Task: estimate the r2SCAN result for Pb<sub>4</sub>GeSe<sub>3</sub>Te<sub>2</sub> (space group R-3m, No. 166).
Answer: formation energy -0.47 eV/atom